Calculated properties

| crystal | system | theory | remark | infrared intensity (per cell, field normal to the surface) [km/mol] |
|---|---|---|---|---|
| α-cristobalite SiO$_2$(101) surface with 4.9 single silanol groups per nm² | band of the bend of CH bonded to two C and Ir (mixed with the Si-O stretch of OH bonded to Si; the 3rd highest in wavenumber of 5 such; one mode per cell) at the reacting site after the step O-H* + Ir(MeCp)(chd) → O-Ir(chd)* + MeCpH (chd = 1,3-cyclohexadiene), cell area 1.6 nm² | rev-vdW-DF2 | not checked against measurements; the product may have lower forms | 16 |